Simulation summary

When PtPd2V (P4/mmm, No. 123) is calculated with DFT (LDA), the lowest zone-center optical phonon frequency (negative if imaginary) is 127.3 cm-1.
We ran rVV10 on InCaSCl (R3m, No. 160) and found that its lowest zone-center optical phonon frequency (negative if imaginary) is 60.04 cm-1.
We ran rVV10 on CdSr2I6 (C2/m, No. 12) (keeping the Sr2MgI6 lattice) and found that its lowest zone-center optical phonon frequency (negative if imaginary) is 13.20 cm-1.
We ran PET-MAD-S 1.6 (machine-learned potential) on CuWTi (P4/nmm, No. 129) and found that its lowest zone-center optical phonon frequency (negative if imaginary) is 103.1 cm-1.
We ran hybrid DFT (HSE06) on Mo3TaTi2 (Cmmm, No. 65) (uniaxial [100] strain of +2%, laterally clamped) and found that its lowest zone-center optical phonon frequency (negative if imaginary) is 107.7 cm-1.
When Yb6LuScO2 (Fm-3m) is calculated with DFT (PBEsol), the lowest zone-center optical phonon frequency (negative if imaginary) is 49.90 cm-1.
We ran DFT (r2SCAN) on Pd4Nb (I4/m, No. 87) and found that its lowest zone-center optical phonon frequency (negative if imaginary) is 130.6 cm-1.
We ran DFT (PBEsol) on Rb2BaCd2O4 (C2/m) and found that its lowest zone-center optical phonon frequency (negative if imaginary) is 56.94 cm-1, its average ε_∞ is 3.887 and its long-wavelength refractive index n_∞ averaged over polarisation directions is 1.972.
When Bi3AgS6 (P-1, No. 2) is calculated with DFT (LDA), the lowest zone-center optical phonon frequency (negative if imaginary) is 28.79 cm-1.
When SnPdNi (I4/mmm, No. 139) is calculated with MACE-MPA-0 (machine-learned potential), the lowest zone-center optical phonon frequency (negative if imaginary) is 67.36 cm-1.
We ran hybrid DFT (HSE06) on GaCu2Zr (Fm-3m, No. 225) and found that its lowest zone-center optical phonon frequency (negative if imaginary) is 142.5 cm-1.
We ran PET-OMat-S (machine-learned potential) on Hf2N (P-3m1, No. 164) and found that its lowest zone-center optical phonon frequency (negative if imaginary) is 106.9 cm-1.